First-principles data

compound	case	theory	remark	result
CH3F adsorbed on Si/Ti-terminated Ti5Si3(0001)	-	rev-vdW-DF2	this method missed its lab check on binding energies; the program warned about an electronic state	Gibbs adsorption energy within the harmonic approximation at 200 °C and 10 Pa 0.51 eV; Gibbs adsorption energy within the harmonic approximation at 300 °C and 10 Pa 0.72 eV; Gibbs adsorption energy within the harmonic approximation at 400 °C and 10 Pa 0.93 eV
ZrO2(-111) (monoclinic, hydroxylated, bridging OH at 4.5 nm⁻²)	surface Zr atom (bonded to 6 O, and to N of the adsorbate; 1.5 Å below the adsorbate-free surface's top heavy atom; one of 2 alike) beside intact adsorbed Sn(NMe2)4, at a coverage of 0.75/nm²	PBEsol ΔSCF on r²SCAN+rVV10 geometries	its lab check passed, but had no case like this; its calibration, in a metal, may not carry over; a bond of the surface opens; less sure, as electrons probably drifted into a level that the hole pulls down; less sure for a transition metal in a compound	E_B(Zr 3d5/2) (adsorbate-free surface E_vac = 0, calibrated to one experimental line) 185.69 eV